Computed values

crystal & symmetry & case & functional & remark & work function φ [eV] \\
\hline
AuSn4 & - & (010) film, about 12 Å thick, with In for the outermost Sn & HSE06 & doubtful & 3.9 \\
monoclinic Cu₃Al₅ & C2/m, monoclinic & (100)-oriented surface, thickness t = 4.6 Å & AM05 & - & 4.1 \\
orthorhombic Mg₂Pd₅Al & Pbam, orthorhombic & (100)-oriented surface, thickness t = 8.1 Å & vdW-DF2 & - & 4.5 \\
SnAsTe3 & - & Pb substituting for As in a sheet, 1 in 7 & HSE06 & doubtful: the cells may differ in a second way, such as a distortion that only some of them made, so their differences needn't come from the stated change & 5.0 \\
hexagonal PtNi₂Cu₃ & P6̄m2, hexagonal & (112̄0)-oriented surface, thickness t = 5.2 Å & HSE06 & doubtful & 4.5 \\
Ti6MoCo5 & Cmmm & (010) surface, 18.8 Å film & vdW-DF-C09 & - & 3.8 \\
Zr6N5 & C2/m & (110) surface, 13.9 Å film & vdW-DF-C09 & - & 2.6 \\
tetragonal ScHfCu & P4/nmm, tetragonal & (100)-oriented surface, thickness t = 4.7 Å & WC & - & 3.0 \\
monoclinic Pd₂Cu₂Sn & C2/m, monoclinic & (010)-oriented surface, thickness t = 8.0 Å & optB88-vdW & - & 4.8 \\
hexagonal Zr₃NiCu₂Al₃ & P6̄2m, hexagonal & (101̄0)-oriented surface, thickness t = 11.2 Å & r²SCAN & - & 3.3 \\
cubic MgAgSn & F4̄3m, cubic & (110)-oriented surface, thickness t = 13.7 Å & HSE06 & - & 4.2 \\
Ca3IrAl3Si2 & - & (10-10) film, about 12 Å thick (on the ordered crystal's own axes), with Sr for the outermost Ca & v2-sregTM & - & 2.5 \\
monoclinic CaAgGe₂ & P2₁/m, monoclinic & (010)-oriented surface, thickness t = 6.4 Å & PBEsol & - & 3.7 \\
TeSe₂ & - & P at the Se position (PSe) in a sheet, substituted fraction x = 1/24 & HSE06 & - & 5.6 \\
orthorhombic Ca₃Zn & Pnma, orthorhombic & (100)-oriented surface, thickness t = 3.9 Å & HSE06 & - & 2.5 \\
monoclinic MgAgF₄ & P2₁/c, monoclinic & (001)-oriented surface, thickness t = 10.8 Å & TASK & - & 6.9 \\